Calculated properties

crystal, system, theory, remark, result
clean W(110) surface, "reaction thiophene → C4H4S* (with its ring open), 1.13 nm² periodic slab model", r2SCAN+rVV10, the saddle may be that of another motion, transition-state Bader charge of the reacting C atom -0.38 e; transition-state Bader charge of the reacting S atom -0.11 e
gas-phase reaction [In(OEt)3]2 → 2 In(OEt)3, -, a collision-limit estimate on ωB97M-V//PBE0-D3(BJ), not checked against measurements, upper-limit estimate of log10(k_∞ / s⁻¹) at T = 200 °C -5.2; upper-limit estimate of log10(k_∞ / s⁻¹) at T = 300 °C -0.6; upper-limit estimate of log10(k_∞ / s⁻¹) at T = 400 °C 2.5
B-Ta₂O₅, Ta-site Mg (MgTa), r²SCAN, this charge state isn't settled, nearest-neighbor Mg-O distance (charge state +1) 2.00 Å; Mg dopant offset from the lattice site at q = +1 0.29 Å; nearest-neighbor Mg-O distance (charge state 0) 1.99 Å; Mg dopant offset from the lattice site at q = 0 0.37 Å; nearest-neighbor Mg-O distance (charge state -2) 2.00 Å; Mg dopant offset from the lattice site at q = -2 0.11 Å
"amorphous Si₂₈B₆P₄O₇₅ (BPSG, 3 B : 2 P : 14 Si)", "reaction Si-O + HF → Si-F + H-O of one molecule with one Si-O bond, single site chosen for a low-energy product: bond length 1.61 Å, Si under attack bound to 4 O, departing O bound to 1 B and 1 Si with a bond angle of 130°", transition-state theory on r2SCAN+rVV10, not checked against measurements; the glass is a bond-switching model; may be several orders of magnitude too high; no tunnelling or back reaction, "log10 rate coefficient (s⁻¹, molecule already at the bond, 25 °C) -10.4; log10 per-bond rate (s⁻¹, equilibrated with 1 bar of gas, 25 °C) -12.6"
amorphous SiO₂ surface model (OH coverage = 4.1 nm⁻²), "band of the Si-O stretch of OH bonded to Si (mixed with the motion of the slab's own bonds; the lower in wavenumber of 2 such; one mode per cell) at the reacting site before the step O-H* + Si2Cl6 → O-Si(SiCl3)Cl2* + HCl (SiCl3 = trichlorosilyl), slab model with a cell area of 1.5 nm²", GGA-PBEsol, "such values missed their lab check in r2SCAN+rVV10; one small patch, and a learned potential made the glass; less sure, as it couples to atoms that were held", wave number (harmonic) 899 1/cm
the Σ73 (830)[001] symmetric tilt grain boundary in fcc Rh, -, r²SCAN, -, radius of the largest sphere that contains no nucleus 2.17 Å
"single Cu adatom on Si(100)-(2×1), with one OH and one H on each dimer, and every OH on the same side of the row", unreacted on the surface, GGA-PBEsol, the same calculation in r2SCAN+rVV10 missed its lab check; an atom lies within the surface, "adatom adsorption energy vs. free atom, sign chosen so that positive means bound 2.64 eV"
reduced-density amorphous InGaZnO₄ (ρ = 5.53 g cm⁻³), "O atom (bonded to 1 In, 1 Ga and 2 Zn at 1.85 to 2.28 Å), quenched sample no. 1, free of defects", HSE06 on r2SCAN geometries, such values missed their lab check; a learned potential made the glass, C_Q(¹⁷O) 3.12 MHz